Simulation summary

rev-vdW-DF2//r2SCAN+rVV10 gives the reaction Mo(NMe2)4 → Mo(NMe2)3* + NMe2* (Mo(NMe2)4 = tetrakis(dimethylamido)molybdenum) at a full inhibitor layer of butanethiol (bound by BuSH → C4H9S* + ½ H2; 5.9 per nm²), less one molecule per cell, on clean (110) facet of Mo (1.54 nm² supercell) (remark: not checked against measurements; from a constrained structure, not a true saddle) an E_TS − E(separated reactants) of 5.84 eV and a change in transition-state energy on inhibition, inhibited minus uninhibited, most favourable site on each surface of 9.69 eV.
DFT (r2SCAN) predicts that an In atom (bonded to 6 O; 2.46 Å from the defect) at an O vacancy holding one H (charge -1; as H on metal; the missing O was bonded to 2 In and 2 Zn; nearest metals Zn at 1.8 Å, Zn at 1.9 Å, In at 2.1 Å, In at 2.5 Å and Zn at 3.6 Å) in amorphous indium gallium zinc oxide with an atomic ratio of In:Ga:Zn = 4:2:3 (remark: such values missed their lab check, which had only other elements; a learned potential made the glass; it may ionize in a larger cell; metals trap two of the electrons, and in HSE06 such forms are almost never as stable as charge +1) has a QCC C_Q for In-115 of -284 MHz and an electric field gradient asymmetry parameter of 0.80.
HSE06 on r2SCAN geometries gives an O atom (bonded to 2 In and 2 Zn; 2.80 Å from the defect) at an O vacancy holding one H (charge -1; as H on metal; the missing O was bonded to 1 In and 3 Zn; nearest metals Zn at 1.5 Å, Zn at 2.0 Å, Zn at 2.1 Å, In at 2.1 Å and In at 3.5 Å) in amorphous In-Zn oxide (In:Zn = 1:3) (remark: such values missed their lab check; a learned potential made the glass; it may ionize in a larger cell; metals trap two of the electrons, and in HSE06 such forms are almost never as stable as charge +1) an oxygen-17 quadrupolar coupling C_Q of 4.29 MHz.
CCSD(T)//ωB97X-D3(BJ) gives the gas-phase dissociative electron attachment e⁻ + HNMe2 → CH2NHMe⁻ + H (parent molecule: dimethylamine) (remark: not checked against measurements) a thermochemical threshold at 0 K of 4.33 eV.
DFT (r2SCAN) predicts that polar orthorhombic (Pca21) HfO2 with Gd on 6.25% of the cation sites and compensating vacancies on 1.56% of the O sites ((111)-oriented film, ε = -3% (biaxial), one Hf30Gd2O63 special quasirandom structure, monodomain, x1 along the long cell axis, x3 along P referenced to fluorite) (remark: not checked against measurements) has an elastic constant C11 of 422 GPa, an elastic constant C22 of 412 GPa, an elastic constant C33 of 408 GPa, an elastic constant C23 of 143 GPa, an elastic constant C13 of 146 GPa and an elastic constant C12 of 180 GPa.
r2SCAN+rVV10 predicts that antipolar ZrO2 (orthorhombic, Pbca, No. 61) with cation-site occupancies of 12.5% Y and 6.25% Ti and a compensating O-site vacancy fraction of 3.12% (zero external stress, random alloy modelled by one Zr26Y4Ti2O62 SQS) has an effective coordination number of yttrium of 6.6, an average length of bonds to Y of 2.266 Å, an effective coordination number of zirconium of 6.6, an average length of bonds to Zr of 2.143 Å, an effective coordination number of titanium of 5.3 and an average length of bonds to Ti of 1.940 Å.
r2SCAN on HSE06 geometries predicts that the O_C–O_C center in 4H-SiC (4H polytype, charge +1, spin 1/2, on the hexagonal site of C and the hexagonal site of C, about C1 symmetry, nucleus: Si with 3 C at 1.87 to 1.88 Å, with the most spin) (remark: this charge is never the stable one; the isotropic part lacks core polarization) has an isotropic hyperfine interaction with the ²⁹Si nucleus of -375 MHz and a b(²⁹Si) (A∥ = a + 2b) of -48.0 MHz.
scalar-relativistic CCSD(T) gives an isolated pair of neutral Y and Ir atoms (lowest electronic state found, relative to the separate atoms) (remark: not checked against measurements) an interaction energy at a separation of 0.35 Å of 10145.0 eV, an interaction energy at a separation of 0.4 Å of 6979.8 eV, an interaction energy at a separation of 0.7 Å of 1063.3 eV, an interaction energy at a separation of 0.9 Å of 380.8 eV and an interaction energy at a separation of 1 Å of 229.7 eV.
scalar-relativistic MP2 predicts that an isolated pair of neutral C and P atoms (lowest electronic state found, relative to the separate atoms) (remark: not checked against measurements) has an interaction energy at a separation of 0.07 Å of 11624.9 eV, an interaction energy at a separation of 0.1 Å of 6895.0 eV, an interaction energy at a separation of 0.125 Å of 4847.3 eV, an interaction energy at a separation of 0.15 Å of 3588.3 eV, an interaction energy at a separation of 0.2 Å of 2183.6 eV and an interaction energy at a separation of 0.25 Å of 1432.9 eV.
PBEsol + harmonic transition-state theory on rescaled r2SCAN geometries and vibrations predicts that F migration by the interstitial mechanism in Pt in Fm-3m (under 1 bar each of HF and H2, as if the solution stayed dilute and no compound formed) (remark: not checked against measurements; run without spin, though r2SCAN would give the crystal moments) has a log10 permeability in atoms/(m·s) at 100 °C of -67.2, a log10 permeability in atoms/(m·s) at 400 °C of -29.1 and a log10 permeability in atoms/(m·s) at 800 °C of -11.4.
ωB97X-D3(BJ) predicts that gaseous WCl5(NHMe2) (name: pentachloro(dimethylamine)tungsten) has a maximum Hirshfeld N_α − N_β on one Cl atom of 0.08 and a Hirshfeld spin population on the dimethylamine ligand of 0.02.
HSE06-D3(BJ)//r2SCAN+rVV10 gives the reaction O-InMe2* + O3 → O-InMe(OOOMe)* (oxidant's insertion; following O-H* + InMe3 → O-InMe2* + CH4; the grafted In is bonded to one O and one OH of the surface) on α-cristobalite SiO2(101) with 4.9 single silanols per nm² (1.63 nm² cell) (remark: not checked against measurements; the surface has already gained unpaired spins) an adsorption energy before reaction (negative if bound) of -0.37 eV.